Simulation summary

Crystal  Case  Theory  Remark  Result
bare Si(100) p(2×2) surface with tilted dimers  surface Si atom (bonded to 3 Si, and to Si of the adsorbate; 0.2 Å below the adsorbate-free surface's top heavy atom) beside the adsorbed product of the step SiMe3Cl → SiMe3* + Cl*, coverage = 0.85/nm2  r2SCAN ΔSCF on r2SCAN+rVV10 geometries  its lab check passed, but had no case like this; the product may have lower forms  Si 2p3/2 BE (vs. E_vac of the adsorbate-free surface, one-point calibration to experiment) 104.18 eV; silicon 2p3/2 core-electron binding energy shift (ΔCEBE) from the same level in the substrate -0.07 eV; initial-state term of ΔEB(Si 2p3/2) relative to the substrate line -0.16 eV; Si 2p3/2 core-level shift from the substrate line (final-state part only) 0.09 eV
dried amorphous SiO2 substrate with exposed, strained silicon sites and 1.4 × 10¹⁴ free OH groups per cm²  surface Si atom (bonded to 3 O, and to N of the adsorbate; 1.4 Å below the adsorbate-free surface's top heavy atom) beside reacted Ta(NMe2)5 (split into C8H24N4Ta (on O) and C2H6N (on Si)), coverage = 0.69/nm2  r2SCAN ΔSCF on r2SCAN+rVV10 geometries  its lab check passed, but had no case like this; one small patch, and a learned potential made the glass; the surface is metastable, as it has a lower form; other products may be lower  Si 2p3/2 BE (vs. E_vac of the adsorbate-free surface, one-point calibration to experiment) 108.28 eV; silicon 2p3/2 core-electron binding energy shift (ΔCEBE) from the same level in the substrate -0.53 eV; initial-state term of ΔEB(Si 2p3/2) relative to the substrate line -0.36 eV; Si 2p3/2 core-level shift from the substrate line (final-state part only) -0.17 eV
clean NiSi(010) (Pnma setting, b the shortest axis)  surface Si atom (bonded to 4 Ni and Si, and to O of the adsorbate; 0.1 Å above the adsorbate-free surface's top heavy atom; one of 2 alike) beside intact adsorbed O3, coverage = 0.89/nm2  RPBE ΔSCF on r2SCAN+rVV10 geometries  its lab check passed, but had no case like this; the thin slab distorts; the surface is metastable, as it has a lower form; at best metastable, as a reacted form is lower  Si 2p3/2 binding energy (referenced to the Fermi level, calibrated to one measured line) 99.75 eV; silicon 2p3/2 core-electron binding energy shift (ΔCEBE) from the same level in the substrate 0.07 eV